Calculated properties

| compound | case | theory | largest Cl-Nb-Cl angle [degrees] |
|---|---|---|---|
| gaseous Nb(iPr)Cl4⁻ | doublet, anion of: tetrachloro(isopropyl)niobium | ωB97X-D3(BJ) | 179 |